Computed values

Crystal & Symmetry & Theory & Result \\
\hline
BaSc₂O₂ & I4/mmm & r²SCAN+rVV10 & intermediate principal plasma energy normalized to the largest 1; integrated solar absorptance A_sol of an optically flat surface 58 %; daylight transmittance at a film thickness of 10 nm 64 %; LSPR quality factor −ε′/ε″ (λ = 1550 nm) 0.10; R at 1550 nm 58 %; ΔR between polarizations at 1550 nm 6 points \\
AsPO5 & P212121 & Boltzmann equation in r²SCAN & fractional contribution of intermode tunnelling to κph at T = 300 K from the phonon Boltzmann equation in r2SCAN 3.44 %; max-to-min anisotropy ratio of the phonon thermal conductivity at 300 K from r²SCAN BTE calculations 2.93; r2SCAN BTE phonon thermal conductivity κph in the direction of poorest heat conduction at 300 K 5.48 W m-1 K-1; average phonon broadening relative to mode frequency at 300 K from the BTE with the r2SCAN functional 0.96 %; orientationally averaged κ_lat at 300 K from r2SCAN 9.71 W m-1 K-1 \\